Calculated properties

zinc sulfate (#216) by r2SCAN => formation energy per atom -1.47 eV atom⁻¹ [experiment: ZnSO4 (orthorhombic, Pnma): formation enthalpy = -978.2 kJ/mol, or -1.69 eV/atom (298 K)]